Calculated properties

## TiHg (Pmma)
r²SCAN+SOC results
magnetization M: 0.68 Bohr magnetons per atom

## CdSbS2Br (C2/m, no. 12)
revPBE0 results
computed E_gap: 3.01 eV

## LaMoN3 (Cmcm)
r²SCAN+SOC results
ΔEf: -1.05 eV/atom

## ZnAg2GeSeTe3 (Cm, no. 8), keeping the Ag2CdGeSeTe3 lattice
OFR2 results
D(E) averaged from about 0.2 eV below to about 0.2 eV above EF: 0.102 states/eV per atom